{"compound": "Cr3Pt", "space_group": "Pm-3m, No. 221", "method": "LDA", "DOS near EF (about ±0.2 eV) [states/eV per atom]": 1.175, "Fermi velocity averaged over the Fermi surface [10⁵ m/s]": 4.034}
{"compound": "PdSnBiSb", "space_group": "Pm", "method": "GGA-PBEsol", "formation enthalpy [eV per atom]": 0.0}
{"compound": "Au5Si", "space_group": "C2/m, No. 12", "method": "SevenNet-l3i5 (machine-learned potential)", "formation enthalpy [eV per atom]": 0.0}
{"compound": "ordered ZnGa0.5Al0.5", "space_group": "C2/m, No. 12", "system": "ε_biax = +1.2% in the (001) plane", "method": "GGA-PBEsol", "remark": "doubtful", "E_strained − E_unstrained [meV/atom]": 2.114}
{"compound": "Rh5TlAl4", "space_group": "P4/mmm, No. 123", "system": "sheared by +1.2% between the [100] and [001] axes", "method": "HSE", "DOS near EF (about ±0.2 eV) [states/eV per atom]": 0.210, "E_strained − E_unstrained [meV/atom]": 0.326, "shear stress [GPa]": 0.639}
{"compound": "CaPbSn2O6", "space_group": "Pmm2, No. 25", "system": "P = 3 GPa", "method": "r²SCAN", "unit cell dimension a [angstrom]": 4.021, "unit cell dimension b [angstrom]": 8.064, "c [angstrom]": 4.083, "ρ_calc [g cm⁻³]": 7.283, "average nearest-neighbour interatomic distance [angstrom]": 2.113, "shortest O–neighbor distance in the first coordination shell [angstrom]": 1.994}
{"compound": "Hg2Ge2PAs3", "space_group": "C2, No. 5", "system": "under biaxial strain of +1% in the (001) plane, other dimensions fixed", "method": "PET-OMat-S (machine-learned potential)", "E_strained − E_unstrained [meV/atom]": 2.038, "⟨σ∥⟩ (tension positive) [GPa]": 1.221}
{"compound": "ZrAuPb", "space_group": "Pnma, No. 62", "method": "GGA-PBEsol", "formation enthalpy [eV per atom]": -0.3}
{"compound": "FeAg2ZnO4", "space_group": "P2/m, No. 10", "system": "moments aligned ↑↑↓", "method": "AM05", "net magnetization [μB per atom]": 0.1}
{"compound": "BeMnO2", "space_group": "I-42d, No. 122", "system": "at the lattice parameters of BeCdO2", "method": "GGA-PBEsol", "shear modulus (VRH average) [GPa]": 58.66, "isotropic Young's modulus in the Voigt–Reuss–Hill (VRH) scheme [GPa]": 149.0, "stiffness matrix element C11 [GPa]": 203.8, "stiffness matrix element C12 [GPa]": 68.51, "stiffness matrix element C13 [GPa]": 88.32, "stiffness matrix element C33 [GPa]": 112.1}
{"compound": "PdNi3", "space_group": "C2/m, No. 12", "system": "FM", "method": "HISS", "DOS near EF (about ±0.2 eV) [states/eV per atom]": 0.227, "near-EF spin polarization [%]": -13.56, "highest spin magnetic moment among all atomic sites [μB]": 1.083}
{"compound": "NiAgAs", "space_group": "F-43m", "method": "PET-OMat-S (machine-learned potential)", "bulk elastic modulus [GPa]": 107}
{"compound": "Pb4O2TeSe", "space_group": "Amm2", "method": "SG4", "atomic volume [Å3/atom]": 25}
{"compound": "Yb2FeH6", "space_group": "Fm-3m, No. 225", "method": "PET-OMat-S (machine-learned potential)", "remark": "without LO-TO splitting", "maximum zone-center phonon frequency (no LO-TO splitting) [cm-1]": 1423}
{"compound": "Ag3Ni", "space_group": "P4/mmm, No. 123", "method": "GGA-PBEsol", "formation enthalpy [eV per atom]": 0.1}
{"compound": "CoNi2Li", "space_group": "P4/mmm, No. 123", "system": "at the lattice parameters of CoNi2Zn", "method": "PBEsol+SOC", "net magnetization [μB per atom]": 0.7}
{"compound": "Ti3MoAl2", "space_group": "P-3m1, No. 164", "system": "under uniaxial strain of +1.5% in the [0001] direction", "method": "r²SCAN", "unit cell dimension a [angstrom]": 4.466, "c [angstrom]": 5.594, "ρ_calc [g cm⁻³]": 5.045, "average nearest-neighbour interatomic distance [angstrom]": 2.714, "shortest Ti–neighbor distance in the first coordination shell [angstrom]": 2.682, "d_max from Ti to its first coordination shell [angstrom]": 3.233}
{"compound": "MoAu5", "space_group": "P-62m, No. 189", "method": "SevenNet-l3i5 (machine-learned potential)", "shear modulus (VRH average) [GPa]": 17.81, "isotropic Young's modulus in the Voigt–Reuss–Hill (VRH) scheme [GPa]": 50.98, "stiffness matrix element C11 [GPa]": 155.1, "stiffness matrix element C12 [GPa]": 112.1, "stiffness matrix element C13 [GPa]": 112.8, "stiffness matrix element C33 [GPa]": 129.4}
{"compound": "Nb6MoOs", "space_group": "Pmmm, No. 47", "method": "MACE-MPA-0 (machine-learned potential)", "formation enthalpy [eV per atom]": -0.2}
{"compound": "As4Te2S", "space_group": "R-3m", "method": "r²SCAN+D3(BJ)", "ρ_calc [g cm⁻³]": 5.678, "average nearest-neighbour interatomic distance [angstrom]": 2.684, "unit cell dimension a [angstrom]": 3.840, "c [angstrom]": 40.33, "average As-site bond length (first coordination sphere) [angstrom]": 2.678}
{"compound": "Sc2PdAu", "space_group": "P4/mmm, No. 123", "method": "LDA", "DOS near EF (about ±0.4 eV) [states/eV per atom]": 0.806}
{"compound": "YCu2Si", "space_group": "Cmcm", "method": "r²SCAN", "formation enthalpy [eV per atom]": -0.5}
{"compound": "C12H12N2Te2", "space_group": "P-1", "system": "at 6 GPa", "method": "rVV10", "remark": "doubtful: the cell isn't fully relaxed", "lowest zone-center optical phonon frequency (negative if imaginary) [cm-1]": 54.44}
{"compound": "h-boron nitride", "system": "under uniaxial strain of -1.2% in the [1-100] direction", "method": "rSCAN", "remark": "doubtful", "orientationally averaged effective hole mass (harmonic average) [m_0]": 1.018}